Computed values

| compound | symmetry | lab value | theory | ΔE_f [eV per atom] |
|---|---|---|---|---|
| hexagonal La2PI | P63/mmc | - | r2SCAN+rVV10 | -1.7 |
| Mn4Si3S | R3 | - | PBE | -0.3 |
| hexagonal AlCuTm | P-62m | - | r²SCAN | -0.5 |
| hexagonal Au2PtLa3As3 | P-6m2 | - | r²SCAN | -1.3 |
| Pb3O2(SO4) | Cmcm | Pb3O2(SO4) (phase not stated): formation enthalpy -344 kcal/mol (298 K) | r2SCAN+rVV10 | -1.5 |
| cubic PdMgTe | F-43m | - | r2SCAN+rVV10 | -0.7 |
| monoclinic ReVB2 | P21/c | - | PBE | -0.6 |
| tetragonal MgLi2SiSe4 | I-42m | - | r2SCAN+rVV10 | -1.1 |
| monoclinic Cr2FeCs4F12 | C2/m | - | r2SCAN+U | -3.0 |
| cubic Ir2Mg | Fd-3m | - | r²SCAN | -0.2 |
| tetragonal PaYO4 | I41/amd | - | r2SCAN+rVV10 | -4.1 |
| tetragonal Cr4Tl3F13 | I4/mmm | - | r²SCAN | -2.6 |